First-principles data

At the HSE06-D3(BJ)//r2SCAN+rVV10 level, the reaction O-Si(nPr)(OMe)2* + H → O-Si(nPr)(OMe)* + MeOH (ligand's removal by a hydrogen atom; following O-H* + Si(nPr)(OMe)3 → O-Si(nPr)(OMe)2* + MeOH; the grafted Si is bonded to one O of the surface) on silanol-terminated SiO<sub>2</sub>(101) in the α-cristobalite structure, α<sub>OH</sub> = 4.9 OH/nm² (single silanols only) (1.63 nm² surface cell) (remark: not checked against measurements) shows an adsorption energy before reaction (negative if bound) of -0.02 eV, a reaction energy (from the separated reactants to the separated products) of 0.81 eV, a reaction energy (from the separated reactants to the adsorbed products, before desorption) of 0.46 eV and a desorption energy of the gaseous product of 0.35 eV. At the RPBE//r2SCAN+rVV10 level, the reaction GeH4(g) → GeH3* + H* (dissociative adsorption) at the two atoms of one dimer (bare Si and bare Si) on clean Ge(001)-(2×1) with its surface layer replaced by Si (2.56 nm² surface cell) (remark: not checked against measurements) shows an adsorption energy before reaction (negative if bound) of 0.11 eV and a reaction energy (from the separated reactants to the product) of -1.76 eV. At the HSE06-D3(BJ)//r2SCAN+rVV10 with a CCSD(T) cluster correction level, the etch step (*Si)3SiF + HCl(g) → (*Si)2SiClF + *SiH (HCl breaking the Si-Si back bond) on Si(111):F (1 F per top Si) (1.15 nm² surface cell) (remark: not checked against measurements) shows an adsorption energy before reaction (negative if bound) of -0.10 eV and a reaction energy (from the separated reactants to the product) of -0.03 eV. At the RPBE//r2SCAN+rVV10 level, the reaction Ge-H* + Hf(NMe2)4 → Ge-NMe2* + HfH(NMe2)3 (ligand's swap with surface hydrogen) on H-passivated Ge(100)-(2×1), each dimer atom bonded to one H (1.28 nm² surface cell) (remark: not checked against measurements) shows an adsorption energy before reaction (negative if bound) of 0.53 eV, a reaction energy (from the separated reactants to the separated products) of 1.10 eV, a reaction energy (from the separated reactants to the separated products, at the best site found) of 1.08 eV, a reaction energy (from the separated reactants to the adsorbed products, before desorption) of 2.23 eV and a desorption energy of the gaseous product of -1.14 eV. At the r2SCAN+rVV10 level, the reaction Ru(chd)(CO)3 → Ru(chd)(CO)2* + CO (neutral ligand's displacement; chd = 1,3-cyclohexadiene) on hydroxylated α-Al2O3(0001), with 15.3 bridging OH per nm² (1.37 nm² cell) (remark: not checked against measurements) shows an adsorption energy before reaction (negative if bound) of -0.77 eV, a reaction energy (from the separated reactants to the separated products) of 1.26 eV, a reaction energy (from the separated reactants to the separated products, at the best site found) of 0.58 eV, a reaction energy (from the separated reactants to the adsorbed products, before desorption) of 1.00 eV and a desorption energy of the gaseous product of 0.25 eV. At the rev-vdW-DF2//r2SCAN+rVV10 level, the reaction Ta(NMe2)5 → Ta(NMe2)4* + NMe2* (dissociative adsorption) on bare Ru(0001) surface (1.01 nm² surface cell) (remark: not checked against measurements) shows an adsorption energy before reaction (negative if bound) of -1.64 eV and a reaction energy (from the separated reactants to the product, at the best site found) of -2.97 eV. At the ωB97M-V//r2SCAN+rVV10 level, the ligand transfer F* + NbCl5 → Cl* + NbFCl4, which hands Cl to a top Hf atom (originally bonded to 5 F and 3 O) on fluorinated (-111) surface of monoclinic HfO<sub>2</sub> with 18.3 F atoms per nm² (1.31 nm² surface cell) (remark: not checked against measurements; the starting site has a lower form; the surface is metastable, as it has a lower form) shows an adsorption energy before reaction (negative if bound) of -0.99 eV, a reaction energy (from the separated reactants to the adsorbed products, before desorption) of -1.02 eV and a reaction energy (from the separated reactants to the separated products, in the surface's lowest form found) of 0.10 eV. According to HSE06-D3(BJ)//r2SCAN+rVV10, the ligand transfer O* + PCl3 → O-PCl2* + Cl*, which hands Cl to a top Mo atom (originally bonded to 6 O) on clean (010) facet of α-MoO<sub>3</sub> (1.29 nm² surface cell) (remark: not checked against measurements; an electron probably moves on adsorption; its electronic state is in doubt; the adsorbed molecule has all but reacted; the slab may be too thin; the surface has already gained unpaired spins) has an adsorption energy before reaction (negative if bound) of -1.29 eV. According to RPBE//r2SCAN+rVV10, the etch step (*N)SiF3 + HCl(g) → *NH + SiClF3(g) (HCl breaking the last Si-N back bond; once the site has reacted with 2 HF) on amorphous Si<sub>3</sub>N<sub>4</sub> surface terminated with 4.3 NH<sub>2</sub> and 4.3 NH per nm² (Si site with initial Si-F bond lengths of 1.58, 1.58 and 1.58 Å and Si-N of 1.67 Å, cleavage of the 1.67 Å bond, 1.16 nm² surface cell) (remark: not checked against measurements; one patch of a glass that a learned potential made; one site of one small amorphous model; the surface is metastable, as it has a lower form) has an adsorption energy before reaction (negative if bound) of 0.05 eV. At the RPBE//r2SCAN+rVV10 level, the reaction GeH4(g) → GeH3* + H* (dissociative adsorption; GeH3 goes to the C atom and H to the Si atom) at an atom of a step's edge and a top atom bonded to it (bare Si and bare C) on otherwise H-terminated 4H-SiC(000-1) with bilayer steps (2.62 nm² surface cell) (remark: not checked against measurements) shows an adsorption energy before reaction (negative if bound) of 0.18 eV and a reaction energy (from the separated reactants to the product) of -2.09 eV. According to HSE06-D3(BJ)//r2SCAN+rVV10, the reaction Ge2H6(g) → GeH3* + GeH3* (dissociative adsorption) at the two atoms of one dimer (bare Si and bare Si) on Si(001)-2×1 with H background coverage around the reaction site and one P atom just beneath that site (2.36 nm² surface cell) (remark: not checked against measurements) has an adsorption energy before reaction (negative if bound) of -0.65 eV.